Computed values

## MgScAlTe4 (I-4), +1% uniaxial strain along [110]
r2SCAN meta-GGA results
computed lowest direct band-gap energy E_dir: 1.988 eV

## HgCd2Se2Te (P3m1)
SCAN results
E_form: -0.49 eV per atom

## AlVO3 (P63/mmc)
r2SCAN meta-GGA results
computed Eg: 0.46 eV

## Mn4V3Ti (C2/m)
GGA-PBEsol results
N(E) within ~0.4 eV of EF: 0.586 states/eV per atom
near-EF spin polarization: -9.33 %
largest atomic spin magnetic moment: 0.239 μB
total energy with respect to the Pmmm-ordered phase: 0.551 meV atom⁻¹